DFT results

We ran r2SCAN+D3(BJ)-ATM on a neutral calcium vacancy (next to 7 Cu) in Ca4Cu3Al (space group Pmm2, no. 25) (32-atom cell, from the pure elements) and found that its formation energy is 2.06 eV.
We ran PET-OMat-S (machine-learned potential) on a neutral antimony-on-aluminum antisite (next to 4 Sb) in ordered AlP0.2Sb0.8 (space group I-4, no. 82) (40-atom cell, from the pure elements) and found that its formation energy is 1.53 eV.
When a neutral titanium vacancy in In2TiO5 (space group Cmcm, no. 63) (32-atom cell, from the pure elements) is calculated with TM (remark: doubtful: it includes the strain energy of another functional's geometry), the formation energy is 12.67 eV.
When a neutral Cu interstitial in Cd2HgSe3 (space group Cm) (30-atom cell, from the pure elements) is calculated with r2SCAN+SOC (remark: doubtful: it includes the strain energy of another functional's geometry), the formation energy is 1.56 eV.
We ran HSE06 on a neutral vanadium vacancy in MgVGe (space group P4/nmm, no. 129) (24-atom cell, from the pure elements) (remark: doubtful: it includes the strain energy of another functional's geometry) and found that its formation energy is 2.16 eV.
When a neutral nitrogen-on-scandium antisite (next to 3 C) in Sc4Ga2CN (space group P-3m1, no. 164) (32-atom cell, from the pure elements) is calculated with r²SCAN, the formation energy is 6.13 eV.
We ran PBEsol on a neutral Cu-on-Hf antisite in Hf3PtCu2Zn3 (space group P31m) (27-atom cell, from the pure elements) and found that its formation energy is 1.72 eV.
When a neutral molybdenum-on-selenium antisite (site 8 of 8) in TaWMo2Se8 (space group Cm, no. 8) (24-atom cell, from the pure elements) is calculated with optB88-vdW (remark: doubtful: it includes the strain energy of another functional's geometry), the formation energy is 3.51 eV.
When a neutral Sc vacancy (6-fold site) in Sc5CSe4 (space group I4/m) (30-atom cell, from the pure elements) is calculated with PET-MAD-S 1.6 (machine-learned potential), the formation energy is 2.05 eV.
When neutral nitrogen in an interstitial position in Zn2Ga (space group I4/mmm, no. 139) (27-atom cell, Ga-rich) is calculated with HSE06 (remark: doubtful: it includes the strain energy of another functional's geometry), the formation energy is 2.66 eV.
We ran PET-OMAD-S (machine-learned potential) on a neutral magnesium vacancy (site 2 of 3) in SrMg5Y4 (space group P4/mmm, no. 123) (40-atom cell, from the pure elements) and found that its formation energy is 0.93 eV.
We ran r²SCAN on a neutral lanthanum vacancy (next to 3 As, 1 Se and 2 Te) in La6As3TeSe2 (space group P-1, no. 2) (36-atom cell, from the pure elements) and found that its formation energy is 3.27 eV.